{"formula": "orthorhombic Cs2Pd2PtS4", "sg": "Fmmm", "xc": "GGA-PBEsol", "remark": "doubtful", "hole eff. mass (directional harmonic avg.) [mₑ]": 3.292}
{"formula": "Si2GeO6", "sg": "C2", "case": "+0.75% uniaxial strain along [100]", "xc": "GGA-PBE", "remark": "doubtful", "hole eff. mass (directional harmonic avg.) [mₑ]": 3.550}